With r²SCAN+D3(BJ), we obtain for a sheet of MoReS4 [Cc] (1 layer) a ΔEf of -0.65 eV per atom.